| Crystal | Symmetry | Functional | Isotropic shear modulus μ (Hill approximation) [GPa] | Aggregate Young's modulus Y (VRH) [GPa] | Elastic tensor component C11 [GPa] | Elastic tensor component C12 [GPa] | Elastic tensor component C13 [GPa] | Elastic tensor component C33 [GPa] |
|---|---|---|---|---|---|---|---|---|
| Ca1 Ge3 Ni3 O12 Si1 | R-3 | PET-OMat-S (machine-learned potential) | 114.2 | 288.2 | 352.4 | 132.7 | 118.6 | 372.3 |
| Hf1 Pd1 Sb1 | P-62m | PET-OMat-S (machine-learned potential) | 36.31 | 99.57 | 163.2 | 102.8 | 115.8 | 165.2 |